First-principles data

1. Zn$_{5}$S$_{3}$SeTe (Imm2): Stillinger-Weber (force field) lowest optical phonon frequency at Γ (imaginary shown as negative) 56.05 cm-1
2. Ba2HF3 (R3m): PET-MAD-S 1.6 (machine-learned potential) lowest optical phonon frequency at Γ (imaginary shown as negative) 67.97 cm-1
3. PbSiGe$_{2}$ (R3m): MACE-MPA-0 (machine-learned potential) lowest optical phonon frequency at Γ (imaginary shown as negative) 51.90 cm-1
4. ordered GeS$_{0.5}$Se$_{0.5}$ (P2$_{1}$/m): rVV10 lowest optical phonon frequency at Γ (imaginary shown as negative) 32.82 cm-1
5. Li$_{3}$PS$_{2}$Se$_{2}$ (Fmm2): PBE lowest optical phonon frequency at Γ (imaginary shown as negative) 70.85 cm-1
6. ordered PtS$_{0.5}$Te$_{0.5}$ (P2$_{1}$/m): PET-OMAD-S (machine-learned potential) lowest optical phonon frequency at Γ (imaginary shown as negative) 67.28 cm-1
7. anti-Ruddlesden-Popper Sr$_{4}$Sb$_{2}$O: MACE-MPA-0 (machine-learned potential) lowest optical phonon frequency at Γ (imaginary shown as negative) 63.96 cm-1
8. ZrFePdSi2 (I-4m2): PET-OMat-S (machine-learned potential) lowest optical phonon frequency at Γ (imaginary shown as negative) 124.8 cm-1
9. WSiC$_{2}$ (P3m1): PBE lowest optical phonon frequency at Γ (imaginary shown as negative) 150.2 cm-1
10. ScInO$_{3}$ (R3c): PBEsol lowest optical phonon frequency at Γ (imaginary shown as negative) 139.7 cm-1, direction-averaged optical dielectric constant 4.781, directionally averaged long-wavelength refractive index 2.187, n$_{e}$ − n$_{o}$ -0.069
11. In3PSb2 (P3m1): PBEsol lowest optical phonon frequency at Γ (imaginary shown as negative) 31.34 cm-1
12. TiVSi$_{4}$ (P2$_{1}$/m): PET-OMat-S (machine-learned potential) lowest optical phonon frequency at Γ (imaginary shown as negative) 168.8 cm-1
13. TaSiC2 (R3m): PBEsol lowest optical phonon frequency at Γ (imaginary shown as negative) 137.0 cm-1
14. ordered AlAs$_{0.5}$Sb$_{0.5}$ (P3m1): PET-OMAD-S (machine-learned potential) lowest optical phonon frequency at Γ (imaginary shown as negative) 56.02 cm-1
15. ordered Hf$_{0.5}$Zr$_{0.5}$N (P4/mmm): PBEsol lowest optical phonon frequency at Γ (imaginary shown as negative) 177.4 cm-1
16. FePtPd$_{2}$Ni$_{2}$ (C2): MACE-MPA-0 (machine-learned potential) lowest optical phonon frequency at Γ (imaginary shown as negative) 87.56 cm-1
17. Zn$_{2}$PBr (P3m1): PBE+D3(BJ) lowest optical phonon frequency at Γ (imaginary shown as negative) 50.84 cm-1
18. Ta$_{2}$GeTe (Imm2): PET-OMat-S (machine-learned potential) lowest optical phonon frequency at Γ (imaginary shown as negative) 98.46 cm-1
19. MnFeB2 (Pmc21): MACE-MPA-0 (machine-learned potential) lowest optical phonon frequency at Γ (imaginary shown as negative) 155.9 cm-1
20. Nb2CO (R-3m): PBE lowest optical phonon frequency at Γ (imaginary shown as negative) 185.2 cm-1
21. Ti2SiGe (P-6m2): PBEsol lowest optical phonon frequency at Γ (imaginary shown as negative) 180.2 cm-1
22. Mn2NiAuSb2 (R3m): PET-OMat-S (machine-learned potential) lowest optical phonon frequency at Γ (imaginary shown as negative) 54.87 cm-1
23. Zr$_{2}$Ti$_{2}$VN$_{5}$ (Imm2): PET-OMat-S (machine-learned potential) lowest optical phonon frequency at Γ (imaginary shown as negative) 97.85 cm-1
24. FeCoPd (I4mm): EAM (force field) lowest optical phonon frequency at Γ (imaginary shown as negative) 144.6 cm-1